low-density a-InGaZnO₄ model with ρ = 5.53 g·cm⁻³, Zn atom (bonded to 3 O; 3.27 Å from the defect) at an O vacancy (charge 0; the missing O was bonded to 1 Ga and 3 Zn; nearest metals Zn at 1.7 Å, Ga at 1.8 Å, Zn at 2.2 Å, Zn at 3.3 Å and Zn at 3.5 Å) by DFT (r2SCAN) (remark: such values missed their lab check; a learned potential made the glass) → quadrupole coupling C_Q of ⁶⁷Zn 49.8 MHz, field-gradient asymmetry η 0.56